Simulation summary

r²SCAN+rVV10 predicts that the band of the Mo-Si stretch of Si bonded to Mo and three Si (mixed with the motion of the slab's own bonds; one mode per cell) at the reacting site after the step Si-H* + Mo(NtBu)2(NMe2)2 → Si-Mo(NtBu)2(NMe2)* + HNMe2 on Si(100)-(2×1), with one H on each dimer atom (1.2 nm² cell) (remark: not checked against measurements; the product may have lower forms) has an out-of-plane IR intensity per cell of 0.0 km/mol.